Computed values

Compound  Symmetry  Case  Theory  Remark  Result
yttrium dicarbide  P6/mmm, hexagonal  -  DFT-LDA  -  density of states within about 0.2 eV of the Fermi energy 0.372 states/eV per atom; Fermi velocity averaged over the Fermi surface 6.781 10⁵ m/s
TiNi2Ge  P63/mmc  on the lattice of ZrNi2Ge  r2SCAN meta-GGA  -  electron-phonon resistivity at 300 K 60.5 uOhm cm
Rb₂Na₂TiTe₄  C222, orthorhombic  -  DFT (PBEsol)  doubtful  effective mass of electrons 1.60 m₀
ScGaWO6  P-31c  on the lattice of ScInWO6  HSE06 hybrid DFT  -  ⟨d_NN⟩ 1.978 Å; average Ga-site bond length (6 nearest neighbors) 2.131 Å
Zr3TiO  Pm-3m  -  HISS  -  V/N 17.9 Å³/atom
Sc₂S  P4/nmm, tetragonal  -  AM05  -  computed electronic band gap 0.00 eV
BaAu2SnS2Se2  C2  on the lattice of BaAg2SnS2Se2  DFT (PBEsol)  without LO-TO splitting  maximum zone-center phonon frequency (no LO-TO splitting) 324 cm-1
RbNbF₃  Pm-3m, cubic  with the lattice vectors of RbVF₃  r2SCAN+D3(BJ)  doubtful: the cells may be in different spin or electronic states, so their differences needn't come from the stated change  computed electronic band gap 0.00 eV
NbRhCo₂  P4/mmm, tetragonal  -  SG4  -  V/N 12.5 Å³/atom
Sr₈RuIr₃  Pm-3m, cubic  -  SevenNet-0 (machine-learned potential)  -  V/N 32.8 Å³/atom
Sc₅GaN₆  Pmmm, orthorhombic  with the lattice vectors of Sc₅InN₆  HSE06 hybrid DFT  -  computed smallest valence-to-conduction band gap at the same k-point 1.396 eV
Ta₂Ni₃Ir  R-3m, rhombohedral  -  r2SCAN+rVV10  -  V/N 13.3 Å³/atom
NbHgI₄  C2/m, monoclinic  -  PBEsol+DMFT  -  computed electronic band gap 0.00 eV
LaYCu₂Ga₂  P-3m1, trigonal  with the lattice vectors of LaYCu₂Si₂  r2SCAN meta-GGA  -  ⟨d_NN⟩ 2.636 Å; average Ga-site bond length (3 nearest neighbors) 2.406 Å
TiMo₂  Cmcm, orthorhombic  -  r2SCAN meta-GGA  -  theoretical density 8.461 g/cc; ⟨d_NN⟩ 2.655 Å; cell length a 3.134 Å; b lattice parameter 13.31 Å; c 4.512 Å; average Ti-site bond length (14 nearest neighbors) 2.919 Å
CsLiS  P-6m2, hexagonal  -  HSE12  -  computed electronic band gap 3.78 eV